Task: estimate the r2SCAN+rVV10 result for the band of the Si-O stretch of OH bonded to Si (mixed with the bend of OH bonded to Si; motion of the slab's own bonds; 6 modes per cell) at the reacting site before the step O-H* + SiMe3(OMe) → O-SiMe2(OMe)* + CH4 on alpha-cristobalite SiO<sub>2</sub> (101) surface carrying 4.9 × 10¹⁴ single silanols/cm² (simulation cell of 1.6 nm²) (remark: not checked against measurements).
Answer: infrared intensity (per cell, field normal to the surface) 480 km/mol

Task: estimate the r2SCAN+rVV10 result for the band of the less bonded N-H stretch of hydrogen-bonded NH2 bonded to Hf and Si (one mode per cell) at the reacting site after the step N-HfCl3* + NH3 → N-HfCl2(NH2)* + HCl (earlier: HfCl4 binds at N-H and loses Cl as HCl) on β-Si<sub>3</sub>N<sub>4</sub>(0001) (NH<sub>2</sub>: 6.0 nm⁻², NH: 6.0 nm⁻²) (simulation cell of 1.5 nm²) (remark: not checked against measurements; the product may have lower forms).
Answer: infrared intensity (per cell, field normal to the surface) 10 km/mol

Q: What does GGA-PBEsol give for the band of the torsion of OH bonded to Ga (one mode per cell) at the reacting site before the step O-GaMe2* + H2O → O-GaMe(OH)* + CH4 (earlier: GaMe3 binds at O-H and loses Me as CH4) on OH-terminated amorphous InGaZnO<sub>4</sub> (6.9 OH nm⁻²) (simulation cell of 1.2 nm²) (remark: not checked against measurements; one small patch, and a learned potential made the glass; noisy force constants; rough, from few k-points)?
A: The infrared intensity (per cell, summed over both in-plane directions) is 95 km/mol.

Q: What does rev-vdW-DF2 give for the band of the symmetric N-C stretch of CH3 bonded to N (4 modes per cell) at the reacting site after the step Hf(NMe2)4 → Hf(NMe2)3* + NMe2* on Ru(0001), with a quarter layer of O in hcp hollows (2×2) (1.0 nm² cell) (remark: not checked against measurements; the product may have lower forms)?
A: The infrared intensity (per cell, field normal to the surface) is 47 km/mol.

Q: What does GGA-PBEsol give for the band of the rock of AsH2 bonded to Si (one mode per cell) at the reacting site after the step AsH3(g) → AsH2* + H* (at the two atoms of one dimer (bare Si and bare Sn)) on silicon (001) (clean, 2x1 reconstruction) (simulation cell of 2.4 nm²) (remark: not checked against measurements; the product may have lower forms; rough, from few k-points)?
A: The infrared intensity (per cell, summed over both in-plane directions) is 38 km/mol.